## unsupported 8-cation-layer ZrO$_2$ (100) slab cleaved from the tetragonal P42/nmc phase, Miller indices referred to a 3.6 × 3.6 × 5.2 Å cell, 5 H$_2$O adsorbed per 37 Å² surface cell on each side
r2SCAN+rVV10 results
remark: not checked against measurements
effective coordination number in cation layer 1 (counted from the surface, mean of both faces): 6.2
effective coordination number in cation layer 2 (counted from the surface, mean of both faces): 6.9
effective coordination number in cation layer 3 (counted from the surface, mean of both faces): 6.7
effective coordination number in cation layer 4 (counted from the surface, mean of both faces): 6.7

## unsupported 2-cation-layer HfO$_2$ (100) slab cleaved from the cubic Fm-3m phase, no adsorbates, symmetry imposed
r2SCAN+rVV10 results
remark: not checked against measurements; keeps its phase only while its symmetry is held
effective coordination number in cation layer 1 (counted from the surface, mean of both faces): 5.9

## freestanding (111)-oriented cubic fluorite CeO$_2$ (Fm-3m) film 3 cation layers thick, unpassivated
r2SCAN+rVV10 results
remark: not checked against measurements
effective coordination number in cation layer 1 (counted from the surface, mean of both faces): 7.0
effective coordination number in cation layer 2 (counted from the surface, mean of both faces): 8.0

## a free-standing (110) film of 4 cation layers cut from α-PbO2-type (Pbcn) TiO2, indexed on a 4.5 × 5.5 × 4.9 Å cell, bare
r2SCAN+rVV10 results
remark: not checked against measurements
effective coordination number in cation layer 1 (counted from the surface, mean of both faces): 5.1
effective coordination number in cation layer 2 (counted from the surface, mean of both faces): 5.7

## free-standing (110) film of 3 cation layers cut from zinc blende (F-43m) AlN, 4.4 x 4.4 x 4.4 Å reference cell for hkl, uncovered surfaces
r2SCAN+rVV10 results
remark: not checked against measurements
effective coordination number in cation layer 1 (counted from the surface, mean of both faces): 2.9
effective coordination number in cation layer 2 (counted from the surface, mean of both faces): 4.0

## unsupported MgO(110) film (NaCl structure, Fm-3m, 10 cation layers), (2×2) cell, 2 HCl(ads)/50 Å² on each side
r2SCAN+rVV10 results
remark: not checked against measurements
effective coordination number in cation layer 1 (counted from the surface, mean of both faces): 4.6
effective coordination number in cation layer 2 (counted from the surface, mean of both faces): 5.9
effective coordination number in cation layer 3 (counted from the surface, mean of both faces): 6.0
effective coordination number in cation layer 4 (counted from the surface, mean of both faces): 6.0
effective coordination number in cation layer 5 (counted from the surface, mean of both faces): 6.0

## (11-20)-cut slab of B4 (wurtzite, P63mc) ZnO with 11 cationic layers and vacuum on both sides, unpassivated
r2SCAN+rVV10 results
remark: not checked against measurements
effective coordination number in cation layer 1 (counted from the surface, mean of both faces): 3.0
effective coordination number in cation layer 2 (counted from the surface, mean of both faces): 4.0
effective coordination number in cation layer 3 (counted from the surface, mean of both faces): 4.0
effective coordination number in cation layer 4 (counted from the surface, mean of both faces): 4.0
effective coordination number in cation layer 5 (counted from the surface, mean of both faces): 4.0
effective coordination number in cation layer 6 (counted from the surface, mean of both faces): 4.0

## 7-cation-layer α-Al$_2$O$_3$(0001) slab (corundum, R-3c) in vacuum, clean (2×2) slab, indexed to a 4.8 Å × 4.8 Å × 13.0 Å cell
r2SCAN+rVV10 results
remark: not checked against measurements
effective coordination number in cation layer 1 (counted from the surface, mean of both faces): 4.3
effective coordination number in cation layer 2 (counted from the surface, mean of both faces): 5.9
effective coordination number in cation layer 3 (counted from the surface, mean of both faces): 5.8
effective coordination number in cation layer 4 (counted from the surface, mean of both faces): 5.8